Calculated properties

## Sc3B5As7P (Pm)
DFT (r2SCAN) results
remark: doubtful: it includes the strain energy of another functional's geometry
formation energy: -0.29 eV per atom

## Ca3SiGe5 (R3, No. 146)
DFT-PBE results
formation energy: -0.44 eV per atom

## Ga2PAs (Pmc21)
PW91 results
remark: doubtful: it includes the strain energy of another functional's geometry
formation energy: -0.37 eV per atom

## ordered InAl0.5Ga0.5S3 (R3, No. 146)
DFT-PBEsol results
formation energy: -0.71 eV per atom

## TaNbMo2O11 (R3m, No. 160)
PBE+D3(BJ) results
formation energy: -2.35 eV per atom

## ordered Sn0.5Si0.5O2 (C222_1, No. 20)
DFT (LDA) results
formation energy: -2.22 eV per atom

## ordered Ba0.25Sr0.75ZrO3 (Pm, No. 6)
DFT-PBE results
formation energy: -3.30 eV per atom

## ordered Zr0.25Ti0.75O2 (C2/m, No. 12)
DFT-PBE results
formation energy: -3.11 eV per atom

## NaLiTa2O6 (R3)
AM05 results
formation energy: -2.69 eV per atom

## HfTiSi4 (Amm2)
DFT-PBE results
formation energy: -0.56 eV per atom

## ordered MoS1.75Se0.25 (P3m1, No. 156)
r²SCAN+D3(BJ) results
formation energy: -1.01 eV per atom

## MnPdGe (P-62m, No. 189)
DFT (r2SCAN) results
formation energy: -0.41 eV per atom

## K3P (P6_3/mmc, No. 194)
PBE+D3 results
remark: doubtful: it includes the strain energy of another functional's geometry
formation energy: -0.25 eV per atom

## LiSc2NbO6 (Pm)
SevenNet-0 (machine-learned potential) results
formation energy: -2.96 eV per atom

## Ga3AsSb2 (P3m1, No. 156)
DFT-PBE results
formation energy: -0.21 eV per atom

## Ag2PbSiS4 (Aem2, No. 39)
DFT (r2SCAN) results
remark: doubtful: it includes the strain energy of another functional's geometry
formation energy: -0.40 eV per atom

## Sn3Se5S (R3)
PBE+D3(BJ) results
formation energy: -0.39 eV per atom

## In3Ga5Al2Sb10 (Pm)
r²SCAN+D3(BJ) results
remark: doubtful: it includes the strain energy of another functional's geometry
formation energy: -0.19 eV per atom

## alpha-quartz GeO2
DFT-PBE results
formation energy: -1.48 eV per atom
experiment: formation enthalpy = -131.7 kcal/mol (quartz type)

## Ta2Mo2SSe7 (P3m1)
DFT (r2SCAN) results
remark: doubtful: it includes the strain energy of another functional's geometry
formation energy: -0.87 eV per atom

## Ti4NbN5 (Immm)
PET-OMat-S (machine-learned potential) results
formation energy: -1.61 eV per atom

## ordered W0.75Mo0.25Te0.75Se1.25 (Pm, No. 6)
PBE+D3(BJ) results
formation energy: -0.35 eV per atom

## ordered Mg0.75Zn0.25O (I4/mmm, No. 139)
MACE-MPA-0 (machine-learned potential) results
formation energy: -2.49 eV per atom

## RuIrCo (P3m1, No. 156)
DFT-PBE results
remark: doubtful: it includes the strain energy of another functional's geometry
formation energy: 0.13 eV per atom